| formula | symmetry | case | expt. | functional | result |
|---|---|---|---|---|---|
| Na2AuZn | C2/m | - | - | r2SCAN | crystallographic density D_x 5.68 g/cc; energy relative to competing phases 29 meV per atom; cohesion energy 1.99 eV atom⁻¹; D(E_F) 0.32 per eV per atom |
| alpha-AuTi | - | - | - | r2SCAN | crystallographic density D_x 12.08 g/cc; energy relative to competing phases 6 meV per atom; cohesion energy 4.52 eV atom⁻¹; D(E_F) 0.51 per eV per atom |
| calcium tin oxide (CaSnO3) | I4/mcm | - | CaSnO3 (perovskite type, Pnma): density = 5.572 g/cm³ (X-ray cell volume) | r2SCAN | crystallographic density D_x 5.48 g/cc; energy relative to competing phases 66 meV per atom; cohesion energy 5.21 eV atom⁻¹ |
| Sn2Mg4Sr | P42/mnm | - | - | r2SCAN | crystallographic density D_x 3.81 g/cc; energy relative to competing phases 17 meV per atom; cohesion energy 2.55 eV atom⁻¹; D(E_F) 0.38 per eV per atom |
| calcium tantalum oxynitride (CaTaO2N) | Pmc21 | - | - | r2SCAN | crystallographic density D_x 7.23 g/cc; energy relative to competing phases 1 meV per atom; cohesion energy 6.77 eV atom⁻¹ |
| Tm2CaO4 | Pnma | - | - | HSE06 | crystallographic density D_x 7.90 g/cc; energy relative to competing phases 49 meV per atom |
| Ti4O3N | Pm-3m | - | - | r2SCAN | crystallographic density D_x 5.44 g/cc; energy relative to competing phases 207 meV per atom; cohesion energy 6.39 eV atom⁻¹; D(E_F) 0.58 per eV per atom |
| La4Pb2Cl3 | P-3m1 | - | - | rev-vdW-DF2 | crystallographic density D_x 6.28 g/cc; energy relative to competing phases 110 meV per atom; D(E_F) 0.36 per eV per atom |
| Mn2Zr | P63/mmc | - | - | r2SCAN | crystallographic density D_x 6.70 g/cc; energy relative to competing phases -65 meV per atom; cohesion energy 4.22 eV atom⁻¹; D(E_F) 0.49 per eV per atom |
| BeZnGe2N4 | Pc | - | - | r2SCAN+rVV10 | crystallographic density D_x 5.62 g/cc; energy relative to competing phases 21 meV per atom; cohesion energy 4.70 eV atom⁻¹ |
| LaAsTe | Pnma | - | - | r2SCAN | crystallographic density D_x 6.54 g/cc; energy relative to competing phases -45 meV per atom; cohesion energy 4.53 eV atom⁻¹ |
| stannite-type SnHgCu2S4 | - | - | density = 5.66 g/cm³ (tetragonal, X-ray density) | r2SCAN | crystallographic density D_x 5.59 g/cc; energy relative to competing phases 6 meV per atom; cohesion energy 3.30 eV atom⁻¹; D(E_F) 0.00 per eV per atom |
| Ti4CN | P21/c | - | - | r2SCAN | crystallographic density D_x 4.74 g/cc; energy relative to competing phases 0 meV per atom; cohesion energy 6.30 eV atom⁻¹; D(E_F) 0.53 per eV per atom |
| Mo2Ti2C3 | C2/m | - | - | r2SCAN | crystallographic density D_x 6.79 g/cc; energy relative to competing phases 34 meV per atom; cohesion energy 6.82 eV atom⁻¹; D(E_F) 0.35 per eV per atom |
| Cd2O3H2 | P-3m1 | - | - | r2SCAN+D4 | crystallographic density D_x 5.95 g/cc; energy relative to competing phases 31 meV per atom |
| Mg3AsN | I4/mcm | no spin | - | r2SCAN+rVV10 | crystallographic density D_x 3.63 g/cc; cohesion energy 3.58 eV atom⁻¹ |
| Bi4CaO9 | P2/c | - | - | r2SCAN+rVV10 | crystallographic density D_x 8.38 g/cc; energy relative to competing phases 25 meV per atom; cohesion energy 4.20 eV atom⁻¹ |
| SnZr3O | Cmcm | - | - | r2SCAN | crystallographic density D_x 7.44 g/cc; energy relative to competing phases 97 meV per atom; cohesion energy 6.03 eV atom⁻¹; D(E_F) 0.57 per eV per atom |
| SnCs2Se3 | C2/m | - | - | r2SCAN | crystallographic density D_x 4.17 g/cc; energy relative to competing phases -33 meV per atom; cohesion energy 3.15 eV atom⁻¹ |
| Cs2VCl6 | Fm-3m | - | - | r2SCAN | crystallographic density D_x 3.22 g/cc; energy relative to competing phases -61 meV per atom; cohesion energy 3.44 eV atom⁻¹ |
| Ba4Ga2O7 | P21/c | - | - | r2SCAN | crystallographic density D_x 5.85 g/cc; energy relative to competing phases -41 meV per atom; cohesion energy 5.25 eV atom⁻¹ |
| potassium sulphite (K2SO3) | P-3m1 | - | - | r2SCAN+rVV10 | crystallographic density D_x 2.53 g/cc; energy relative to competing phases 89 meV per atom; cohesion energy 4.15 eV atom⁻¹ |
| AlCuZr4 | P-6m2 | - | - | r2SCAN | crystallographic density D_x 6.32 g/cc; energy relative to competing phases 88 meV per atom; cohesion energy 5.22 eV atom⁻¹; D(E_F) 0.80 per eV per atom |
| Hf3CAs | Cmcm | - | - | r2SCAN | crystallographic density D_x 12.52 g/cc; energy relative to competing phases -32 meV per atom; cohesion energy 6.94 eV atom⁻¹; D(E_F) 0.36 per eV per atom |
| AlSiCN | Pmn21 | - | - | r2SCAN | crystallographic density D_x 3.24 g/cc; energy relative to competing phases 53 meV per atom; cohesion energy 6.08 eV atom⁻¹ |
| CrVO4-type iron(III) vanadate | - | - | FeVO4 (P-1): density = 3.68 g/cm³ | r2SCAN | crystallographic density D_x 3.99 g/cc; energy relative to competing phases 12 meV per atom; cohesion energy 5.60 eV atom⁻¹ |
| Ti5Mn3Li4O16 | P1 | - | - | r2SCAN+U | crystallographic density D_x 3.82 g/cc; energy relative to competing phases 22 meV per atom |
| Sc4TlN3 | P63/mmc | - | - | r2SCAN | crystallographic density D_x 6.22 g/cc; energy relative to competing phases -4 meV per atom; cohesion energy 5.81 eV atom⁻¹; D(E_F) 0.21 per eV per atom |
| CaCu5-type Cu5Y | - | - | - | r2SCAN+rVV10 | crystallographic density D_x 7.84 g/cc; energy relative to competing phases -32 meV per atom; cohesion energy 4.35 eV atom⁻¹; D(E_F) 0.47 per eV per atom |
| Rh2LaGe2 | I4/mmm | - | - | r2SCAN | crystallographic density D_x 8.70 g/cc; energy relative to competing phases -48 meV per atom; cohesion energy 5.47 eV atom⁻¹; D(E_F) 0.49 per eV per atom |
| Mg2CdTe3 | Cmc21 | - | - | r2SCAN | crystallographic density D_x 4.39 g/cc; energy relative to competing phases 3 meV per atom; cohesion energy 2.78 eV atom⁻¹ |
| Er7Au2Te2 | C2/m | - | - | r2SCAN+rVV10 | crystallographic density D_x 10.42 g/cc; energy relative to competing phases -11 meV per atom; D(E_F) 0.55 per eV per atom |